Simulation summary

[DFT (r2SCAN)] hexagonal YCo6Si6 (space group P6/mmm): interband ε2 at 3 eV = 18, interband ε2 at 5 eV = 14
[r2SCAN+rVV10] monoclinic PbPdBr6 (space group C2/c): shortest Pd–Br bond length = 2.48 angstrom, shortest Pb–Br bond length = 2.99 angstrom
[r2SCAN+rVV10] monoclinic C2H4Cl2HgN4 (space group P21/c): mean atoms-in-molecules (AIM) charge on Hg = 0.91 e, mean atoms-in-molecules (AIM) charge on C = 0.53 e, mean atoms-in-molecules (AIM) charge on N = -0.46 e, mean atoms-in-molecules (AIM) charge on H = 0.21 e, mean atoms-in-molecules (AIM) charge on Cl = -0.48 e
[DFT (r2SCAN)] monoclinic LaAuSn2 (space group P21/m): 5s orbital population per Sn atom (occupied states) = 1.4, normalized first moment of the occupied Sn 5s projected density of states about EF = -7.77 eV, 5p orbital population per Sn atom (occupied states) = 2.8, normalized first moment of the occupied Sn 5p projected density of states about EF = -3.16 eV